First-principles data

harmonic transition-state theory on rev-vdW-DF2 predicts that the reaction Rh(hfac)(CO)2* → Rh(CO)2* + hfac* on Rh(111) precovered with 7.6 H per nm² (1.57 nm² cell, hfac: hexafluoroacetylacetonate) (remark: this method missed its lab check on clean surfaces' barriers; the barrier may be too high, as the path starts above the reactants' lowest state; may be too fast, as any rise to the separated fragments isn't counted) has a log10 of the forward rate coefficient in s⁻¹ at 200 °C of 4.1, a log10 of the forward rate coefficient in s⁻¹ at 300 °C of 5.8, a log10 of the forward rate coefficient in s⁻¹ at 400 °C of 7.0 and a decadic logarithm of the reactive sticking coefficient at 300 °C in the absence of blocking by the layer of 0.0.
PBEsol gives the band of the O-H stretch of OH bonded to two Al (the higher in wavenumber of 2 such; 3 modes per cell) at the reacting site before the step Ru(dmbd)(CO)3 → Ru(dmbd)(CO)2* + CO (dmbd = 2,3-dimethylbutadiene) on hydroxylated α-Al<sub>2</sub>O<sub>3</sub>(0001) slab bearing 15.3 bridging OH per square nanometer of surface (1.4 nm² surface cell) (remark: such values missed their lab check in r2SCAN+rVV10) an intensity-weighted centroid of the harmonic frequencies of 3757 cm-1.
optB88-vdW//rev-vdW-DF2 predicts that atomic Cl adsorbed on Co/Si-terminated CoSi(100) precovered with 10.2 O per nm² (1.17 nm² cell) (remark: the same calculation in rev-vdW-DF2 missed its lab check on clean surfaces; the surface itself rearranges; the layer rearranges into a lower form than its reference; may include a further rebuilding of the surface) has an E<sub>ads</sub> (negative if bound) of -3.31 eV and an adsorption energy relative to that on the clean surface (positive = destabilized) of 0.10 eV.
r2SCAN with HSE06 band edges gives a scandium substitutional on gallium (Sc<sub>Ga</sub>) in Ga<sub>3</sub>AlP<sub>4</sub> (P-43m, No. 215) (ordered alloy, at the chemical-potential limit that minimizes the defect formation energy, μ_Sc = -2.35 eV and μ_Ga = 0 eV referenced to the elements) (remark: the defect may not keep this charge in a larger cell; not checked against measurements) a formation energy E<sub>f</sub> of the defect with charge -1 for a Fermi level at the top of the valence band of 4.25 eV and a formation energy E<sub>f</sub> of the defect with charge -2 for a Fermi level at the top of the valence band of 7.01 eV.
r2SCAN on HSE06 geometries gives vanadium at an interstitial site in diamond-cubic Ge (at the measured lattice, charge +1, spin 2, about Td symmetry, nucleus: Ge with 4 Ge at 2.43 to 2.45 Å, 5.01 Å from the atom with the most spin, mean of 4 alike) (remark: a mean over unlike nuclei or directions; the isotropic part lacks core polarization) an isotropic ⁷³Ge hyperfine constant of -4.25 MHz and an anisotropic ⁷³Ge hyperfine coupling constant b (A∥ = a + 2b) of -0.02 MHz.
r2SCAN+rVV10//rev-vdW-DF2 predicts that the dissociation of adsorbed CH<sub>3</sub>CH(CH<sub>3</sub>)OH into adsorbed CH<sub>3</sub>CH(CH<sub>3</sub>)O and H on CO-precovered Ir(111) (7.8 CO per nm²) (supercell area of 1.03 nm²) (remark: the same calculation in rev-vdW-DF2 missed its lab check on clean surfaces' barriers; the layer rearranges into a higher form than its reference, and a lower one may exist) has an activation energy from the adsorbed reactant of 0.82 eV and a change in transition-state energy from the clean surface, with both energies relative to the gas of 0.37 eV.
RPBE gives diffusion of the pair of substitutional Pd and a vacancy on Al sites in bulk L12 Al3Sc (remark: not checked against measurements) a barrier to migration of 1.21 eV.
PBEsol gives molybdenum diffusion along the coincidence-site-lattice interface between iridium (111) and titanium-terminated TiN(111) (domain-matched at 16:13 surface unit cells, 13.9° twist, TiN carrying strains of 0.8% and 0.8%) (remark: the same calculation in r2SCAN missed its lab check; an idealized interface) an energy of Mo in the substitutional position above its ground-state configuration there of 0.00 eV.
r2SCAN gives a Zn atom (bonded to 4 O; 3.97 Å from the defect) at an O vacancy (charge +2; the missing O was bonded to 1 In and 2 Zn; nearest metals Zn at 2.0 Å, In at 2.1 Å, Zn at 2.4 Å, Zn at 3.4 Å and Zn at 3.4 Å) in amorphous InZnO_x (In/Zn = 1/1) (remark: such values missed their lab check; a learned potential made the glass; includes a lasting rearrangement of the glass) a ⁶⁷Zn quadrupole coupling constant (C_Q) of 18.2 MHz and an asymmetry parameter η of the electric field gradient tensor of 0.37.
RPBE on r2SCAN geometries gives Ge impurity in TaN (P-62m, No. 189) (element-rich limits at μ<sub>i</sub> = μ<sub>i</sub>(pure element) or where a vacancy formation energy reaches zero, other compounds neglected) (remark: not checked against measurements; may not be converged with the cell's size; this route is in doubt) an activation energy for interstitial diffusion at equilibrium under Ta-rich conditions, referenced to the most stable site of 7.60 eV and an activation energy for interstitial diffusion at equilibrium under N-rich conditions, referenced to the most stable site of 9.56 eV.
r2SCAN+rVV10 with HSE06 band edges gives an erbium substitutional on hafnium (Er<sub>Hf</sub>) in 1T-HfS<sub>2</sub> (best-case growth conditions for incorporation, μ_Er = -5.71 eV and μ_Hf = -5.1 eV with the elemental standard states as zero) (remark: the guest's 4f shell is frozen; not checked against measurements) a formation energy E<sub>f</sub> of the defect with charge +1 for a Fermi level at the top of the valence band of 2.07 eV, a formation energy E<sub>f</sub> of the defect with charge -1 for a Fermi level at the top of the valence band of 1.47 eV and a formation energy with the Fermi level at midgap of 0.54 eV.
HISS predicts that oxygen atom at a regular site near the amorphous SiO<sub>2</sub>/amorphous InGaZnO<sub>4</sub> interface, structural model 2 (2.9 Å into the amorphous SiO2 from interface 1, total charge +1, reaction: O-H → H on another O, sought towards the channel's middle) (remark: one path at one site in one model; only one step of a longer route, starting from an intermediate; not checked against measurements) has a forward energy barrier of 0.84 eV, a reverse barrier of 2.09 eV and an energy difference between final and initial states, E<sub>f</sub> − E<sub>i</sub> of -1.24 eV.
HSE06 on r2SCAN geometries predicts that a Ga atom (bonded to 4 O; 2.49 Å from the defect) at interstitial H (charge -1; as a hydroxyl; nearest metals Zn at 2.3 Å, Ga at 2.4 Å, Ga at 2.5 Å, Zn at 2.6 Å and Ga at 3.3 Å) in amorphous GaZnO_x (Ga/Zn = 2/1) (remark: such values missed their lab check; a learned potential made the glass; it may ionize in a larger cell; metals trap two of the electrons) has a gallium-71 quadrupolar coupling C_Q of 12.7 MHz.
harmonic transition-state theory on r2SCAN+rVV10//rev-vdW-DF2 predicts that the reaction Ru(chd)(CO)3* → Ru(CO)3* + chd* on Ru(0001) precovered with 7.5 CO per nm² (1.59 nm² cell, chd: 1,3-cyclohexadiene) (remark: the same calculation in rev-vdW-DF2 missed its lab check on clean surfaces' barriers; the barrier may be too high, as the path starts above the reactants' lowest state; the path may rise further; only an estimate, as no saddle converged; may be too fast, as any rise to the separated fragments isn't counted) has a log10 of the forward rate coefficient in s⁻¹ at 200 °C of -13.8, a log10 of the forward rate coefficient in s⁻¹ at 300 °C of -9.0, a log10 of the forward rate coefficient in s⁻¹ at 400 °C of -5.6 and a decadic logarithm of the reactive sticking coefficient at 300 °C in the absence of blocking by the layer of 0.0.
RPBE//rev-vdW-DF2 predicts that the reaction MoO2Cl2* → MoOCl2* + O* on Si-terminated tetragonal MoSi2(112) precovered with 7.3 H per nm² (1.24 nm² cell) (remark: the surface itself rearranges; the layer rearranges into a higher form than its reference, and a lower one may exist; an adsorbed state may be short-lived; it may split as it lands) has an activation energy from the adsorbed reactant of 0.66 eV.
transition-state theory on CCSD(T)//PBE0-D3(BJ) gives the gas-phase reaction SnH3Ph → SnH2 + C6H6 (remark: not checked against measurements) a log10(k∞/s⁻¹) at 200 °C of -10.1, a log10(k∞/s⁻¹) at 300 °C of -6.0 and a log10(k∞/s⁻¹) at 400 °C of -3.1.
rev-vdW-DF2 gives double-layer WSSe with AbA BcB stacking order and Se-terminated outer surfaces (planes Se, W, S, S, W, Se) (layers pressed together at 1 GPa, registry given from bottom to top, anions as capital letters) (remark: not checked against measurements; sensitive to the choice of valence shells) a spacing of the atomic planes bounding the van der Waals gap of 2.898 Å.
RPBE//rev-vdW-DF2 gives the reaction CH3OH* → CH3* + OH* on Mo(110) precovered with 1.1 PhMe per nm² (supercell area of 1.75 nm²) (remark: any barrier to entering the layer is left out) a TS energy vs. gas-phase reactant of 0.82 eV.
PBEsol ΔSCF on r2SCAN geometries gives a complex of a substitutional sulfur dopant and a substitutional magnesium dopant (S<sub>C</sub>–Mg<sub>C</sub>) in C (Fd-3m, No. 227) (charge -2, atom: S with 4 C at 1.75 to 1.94 Å and 1 Mg at 2.18 Å, part of the defect) (remark: such values missed their lab check, which had only other elements; one k-point can split like atoms by about 0.3 eV) a S 2p XPS chemical shift vs. S on the C site (q = +2) of -7.22 eV.
r2SCAN+rVV10 predicts that the band of the O-C stretch of CH3 bonded to O (mixed with the Si-O stretch of O bonded to C and Si; 3 modes per cell) at the reacting site after the step O-H* + Si(nPr)(OMe)3 → O-Si(OMe)3* + C3H8 on amorphous SiO2 with 4.1 OH per nm² (1.5 nm² cell) (remark: such values missed their lab check in r2SCAN+rVV10; one small patch, and a learned potential made the glass; the product may have lower forms) has an intensity-weighted centroid of the harmonic frequencies of 1089 cm-1 and an ω<sub>harm</sub> (D in place of H) of 1107 cm-1.
LAK ΔSCF on r2SCAN geometries predicts that an In atom (neighbours O at 2.07, 2.07, 2.12 and 2.17 Å; H at 1.88 Å; nearest metal In at 3.14 Å; 1.88 Å from the defect) at an O vacancy holding one H (charge +1; as H on metal; the missing O was bonded to 3 In; nearest metals In at 2.1 Å, In at 2.2 Å, In at 2.5 Å, Zn at 3.1 Å and Zn at 3.1 Å) in amorphous InZnO_x (In/Zn = 2/1) (remark: not checked against measurements; a learned potential made the glass; without the cell's charged background, about 0.2 eV higher per unit of positive charge) has a core-electron binding energy shift ΔCEBE of In 3d from the In mean in the defect-free film of -0.09 eV.
r2SCAN+rVV10 on rev-vdW-DF2 geometries gives an ordered monolayer of the phosphonic acid C11H25O3P (R-PO(OH)2 → RPO3H* + ½ H2, R = undecyl) on bare RuAl(110) (remark: not checked against measurements; r2SCAN+rVV10's magnetism here may be an artefact; a small difference, which magnifies errors) a ΔE per added molecule (3.19 → 3.99 molecules/nm², ΔE < 0 favorable) of -2.8 eV.
r2SCAN gives a Ga atom (with a share of the trapped electrons; neighbours O at 1.95, 1.97 and 1.98 Å; nearest metal Ga at 2.47 Å; 2.58 Å from the defect) at interstitial H (charge -1; as a hydroxyl; nearest metals Ga at 2.4 Å, Ga at 2.4 Å, Ga at 2.6 Å, Ga at 2.6 Å and Ga at 2.6 Å) in amorphous-phase Ga<sub>2</sub>O<sub>3</sub> (remark: a learned potential made the glass; metals trap two of the electrons; includes a lasting rearrangement of the glass) a sphere-projected s population difference for the same atom (defective minus defect-free) of 0.12.
r2SCAN predicts that an O atom (of a hydroxyl; neighbours In at 2.16 Å (which has 6 O), Zn at 2.21 Å (5 O), In at 2.27 Å (6 O); H at 0.993 Å; 0.99 Å from the defect) at interstitial H (charge -1; as a hydroxyl; nearest metals Zn at 2.4 Å, Ga at 2.4 Å, In at 2.6 Å, In at 2.8 Å and Zn at 3.0 Å) in amorphous In-Ga-Zn oxide (In:Ga:Zn = 2:1:3) (remark: not checked against measurements; a learned potential made the glass; metals trap two of the electrons, and in HSE06 such forms are almost never as stable as charge +1; without the cell's charged background, about 0.2 eV higher per unit of positive charge; with the core hole its sign may differ) has an O 1s BE shift (initial state only) vs. mean O BE of the defect-free film of 0.55 eV and an O 1s binding energy shift without final-state effects, relative to the same atom in the absence of the defect of 0.58 eV.
r2SCAN+rVV10 gives the reaction AsH3(g) → AsH2* + H* (dissociative adsorption) at two atoms of one trimer (bare As and bare As) on clean InAs(111)B-2×2 (1.92 nm² cell) (remark: not checked against measurements) an adsorption energy before reaction (negative if bound) of -0.28 eV.
rev-vdW-DF2//r2SCAN+rVV10 predicts that the reaction Ca(HCOO)2* + 2 H* (on O) → Ca vacancy holding 2 H + Ca(HCOO)2(g) at a top Ca atom (originally bonded to 5 O) on bare CaO(100) surface (1.37 nm² supercell) (remark: not checked against measurements; a state may be metastable) has an energy cost of releasing the etch product from the surface into the gas phase of 3.68 eV.
HSE06 (partly with r2SCAN force constants) + T-matrix and Boltzmann transport predicts that a cerium substitutional on indium (Ce<sub>In</sub>) in ZnInGaO<sub>4</sub> (R3m, No. 160) (modeled as ordered, 1 x 10^20 defects per cm^3 of charge +1, ignoring phonon scattering by free carriers, mean over all directions) (remark: the same calculation in r2SCAN missed its lab check on dopants that give free carriers; the defect's scattering is probably a little low; the real, disordered material conducts heat much less well) has a k<sub>L</sub> (T = 300 K, boundary scattering length 20 nm) of 5.44 W m⁻¹ K⁻¹, a k<sub>L</sub> (T = 300 K, boundary scattering length 100 nm) of 9.60 W m⁻¹ K⁻¹ and a k<sub>L</sub> (T = 300 K, boundary scattering length 1000 nm) of 16.1 W m⁻¹ K⁻¹.
PBEsol ΔSCF on r2SCAN+rVV10 geometries predicts that a C atom (bonded to 3 C, and to W of the surface) of intact adsorbed Ru(EtCp)2 on bare W(110) (coverage 0.88 per nm²) (remark: its lab check passed, but had no case like this; partly dissociated, with a bond stretched by over 18%) has an E<sub>B</sub>(C 1s) (E<sub>F</sub> = 0, calibrated to one experimental line) of 284.02 eV.
RPBE on rescaled r2SCAN geometries gives a freestanding 1.08-nm-thick (001)-oriented thin film of Al<sub>3</sub>Zr (I4/mmm, No. 139) (D0_23, 7 layers, both faces aluminum-terminated, cutting plane 2.14 Å above the next aluminum/zirconium layer) (remark: not checked against measurements) an E − E<sub>bulk</sub> per atom (0 K, μ of excess atoms set to that of metallic Al) of 0.243 eV atom⁻¹ and an excess energy normalised by nominal surface area (T = 0 K, extra atoms referred to aluminum metal) of 1.19 J/m2.
HSE06 gives a complex of a carbon substitutional on boron and a carbon substitutional on boron (C<sub>B</sub>–C<sub>B</sub>) in hexagonal BN (at the measured lattice, charge +1, spin 1/2, about C2v symmetry, nucleus: N with 1 C at 1.39 Å and 2 B at 1.47 to 1.48 Å, 1.39 Å from the atom with the most spin, mean of 2 alike) a spin-up minus spin-down p occupation in the atom's PAW sphere of 0.009 electrons.
r2SCAN on r2SCAN+rVV10 geometries gives a Si atom (in H2ISi; bonded to 2 H and I, and to O of the surface) of reacted SiH2I2 (split into H2ISi (on La and O) and I (on La)) on clean hexagonal La<sub>2</sub>O<sub>3</sub>(0001) (surface coverage 0.83 nm⁻²) (remark: other products may be lower) a ground-state partial charge on Si from Bader analysis of 2.67 e.
r2SCAN predicts that a free-standing 2.48 nm thick (010) film of ZrSi2 (Cmcm) (16 atomic layers, both faces Si-terminated and cut 2.14 Å above the next Zr layer) has a density of states at the Fermi level of 0.334 states/(eV atom).